{"formula": "pyrite-type MgTe2", "sg": "Pa-3", "xc": "r2SCAN+rVV10", "average electron effective mass [mₑ]": 0.58}
{"formula": "paraelectric hexagonal GaYO3", "xc": "r2SCAN meta-GGA", "average electron effective mass [mₑ]": 0.38}
{"formula": "WMgPb2O6", "sg": "Fm-3m", "xc": "r2SCAN meta-GGA", "average electron effective mass [mₑ]": 1.23}
{"formula": "GaLiSeS", "sg": "Cc", "xc": "r2SCAN meta-GGA", "average electron effective mass [mₑ]": 0.35}
{"formula": "γ-MnS", "xc": "r2SCAN meta-GGA", "average electron effective mass [mₑ]": 2.00}
{"formula": "ScSeBr", "sg": "Pmmn", "xc": "r2SCAN+rVV10", "average electron effective mass [mₑ]": 1.39}
{"formula": "Ba2PbWO6", "sg": "R-3", "xc": "r2SCAN meta-GGA", "average electron effective mass [mₑ]": 0.72}
{"formula": "WSeS", "sg": "P-6m2", "xc": "r2SCAN meta-GGA", "average electron effective mass [mₑ]": 0.46}